First-principles data

Compound; Symmetry; System; Method; Remark; Result
SnPtSe(100); No. 29; slab thickness = 6.3 Å; HSE06 hybrid DFT; -; ionization energy 4.68 eV
SC16 GaAs; Pa-3; Te substituting for Ga, 1 in 32; MS0; doubtful: it includes the strain energy of another functional's geometry; substitution energy 1.83 eV
SnFe2PbO6(010); No. 31; slab thickness = 11.0 Å; HSE06 hybrid DFT; "not the ground state; doubtful: it includes the strain energy of another functional's geometry"; surface energy 0.59 J/m2
Ga2CoIr(110); No. 123; slab thickness = 6.3 Å; HISS; doubtful: it includes the strain energy of another functional's geometry; surface energy 1.08 J/m2
BaCaTe2; R-3m; -; r2SCAN meta-GGA; -; "lattice constant a 4.750 Å; lattice constant c 23.36 Å; density 4.721 g/cm³; mean distance to the nearest neighbour 3.310 Å; mean distance from Ca to its 6 nearest neighbours 3.254 Å"
AlIrNbLi; No. 216; -; vdW-DF3-opt2; doubtful: it includes the strain energy of another functional's geometry; formation energy -0.65 eV/atom
palladium ditelluride (PdTe2); No. 62; -; DFT (PBEsol); -; density of states within about 0.4 eV of the Fermi level 0.453 states/eV per atom
Pb8S3Se3Te2; No. 6; neutral Pb-site vacancy (site 3 of 8), 32-atom supercell, referenced to the pure elements; DFT (PBEsol); -; formation energy 2.10 eV
LaCoC; P42/mmc; neutral C interstitial, 24-atom cell; r2SCAN meta-GGA; -; largest shift of a host atom 0.587 Å
GaIrBa2N; No. 123; -; SCAN; -; formation energy -0.51 eV/atom
Mo2V2S5Se3; P1; Sc substituting for Mo (next to 3 S and 3 Se), 1 in 4; r2SCAN+D3(BJ); doubtful: the cells may be in different spin or electronic states, so their differences needn't come from the stated change; density of states within about 0.4 eV of the Fermi level 0.420 states/eV per atom
Au5Ta(110); No. 12; slab thickness = 11.1 Å; SCAN+rVV10; -; density of states within about 0.2 eV of the Fermi level 0.470 states/eV per atom
LaSbP2(010); No. 8; slab thickness = 11.9 Å; SevenNet-0 (machine-learned potential); doubtful: the cells may differ in a second way, such as a distortion that only some of them made, so their differences needn't come from the stated change; surface energy 0.70 J/m2
Fr2HCl; R-3m; (11-20) surface, 14.2 Å film; r2SCAN meta-GGA; -; surface energy 0.19 J/m2
RhZnCuO4; No. 74; neutral Cu-site vacancy, 28-atom host supercell; r2SCAN meta-GGA; -; "mean outward shift of the defect site's first shell of neighbours 0.156 Å; largest shift of a host atom 0.166 Å"
FeTaAs; No. 62; neutral Ta antisite on the Fe site, 24-atom host supercell; DFT (PBEsol); -; density of states within about 0.4 eV of the Fermi level 0.622 states/eV per atom
Al3AsSb2(100); No. 119; slab thickness = 10.6 Å; HISS; -; electron affinity 4.26 eV
RhFe4Cr; No. 216; neutral Fe antisite on the Rh site, 24-atom supercell, referenced to the pure elements; DFT-LDA; doubtful: it includes the strain energy of another functional's geometry; formation energy 0.65 eV
Ti2CuO5; No. 15; -; r2SCAN+D3(BJ)-ATM; -; "computed widest gap near the Fermi level 1.017 eV; computed gap between filled and empty levels 1.017 eV"
Ga2RhMg3; No. 71; -; HSE06 hybrid DFT; -; computed band gap 0.00 eV
V2TaN3; No. 155; -; r2SCAN meta-GGA; -; "density 9.633 g/cm³; mean distance to the nearest neighbour 2.100 Å; lattice constant a 4.873 Å; lattice constant c 8.169 Å; mean distance from Ta to its 6 nearest neighbours 2.125 Å; mean distance from V to its 6 nearest neighbours 2.117 Å"
PdCoGe; P-62m; Mn substituting for Co, 1 in 9; r2SCAN meta-GGA; "not the ground state; doubtful: the cells may differ in a second way, such as a distortion that only some of them made, so their differences needn't come from the stated change"; substitution energy -1.18 eV
Sc6Ga2N; Fm-3m; Al substituting for Ga, 1 in 8; N12; -; density of states within about 0.4 eV of the Fermi level 0.859 states/eV per atom
barium orthostannate (Ba2SnO4); No. 40; -; SevenNet-0 (machine-learned potential); -; "shear modulus (Hill average) 20.27 GPa; Young's modulus (Hill average) 53.64 GPa; highest zone-centre vibration of the computed cell 618.5 cm⁻¹; Poisson's ratio (Hill average) 0.323; longitudinal speed of sound in a polycrystal 3.814 km/s; transverse speed of sound in a polycrystal 1.950 km/s"
CdPb2SeTe2(11-20); No. 156; slab thickness = 4.4 Å; r2SCAN meta-GGA; -; ionization energy 5.11 eV
Ni3Ba; No. 194; -; r2SCAN meta-GGA; -; formation energy 0.02 eV/atom
Zr3C2Sn; P63/mmc; neutral C vacancy, 36-atom cell; r2SCAN+SOC; -; density of states within about 0.4 eV of the Fermi level 0.350 states/eV per atom
GaPt3Fe(001); No. 15; slab thickness = 8.7 Å; DFT (PBEsol); -; net magnetic moment 0.71 μB/atom
Bi16In15Hf; No. 119; -; vdW-DF-cx; -; density of states within about 0.4 eV of the Fermi level 0.399 states/eV per atom
SrMgS2O8; R-3; F substituting for O (3-fold site), 1 in 24; HSE06 hybrid DFT; -; substitution energy 1.28 eV
Ni3Pt3Al2; Fmmm; -; WC; -; net magnetic moment 0.15 μB/atom
Al5Ag3; No. 8; -; PET-OMat-S (machine-learned potential); -; formation energy -0.05 eV/atom